Calculated properties

cubic TiAgCu4 intermetallic [F-43m], Zn_{Cu} defect, on 1 of 16 sublattice sites by r2SCAN+SOC => electronic DOS in a window of about ±0.4 eV centered on the Fermi energy 0.546 states/eV per atom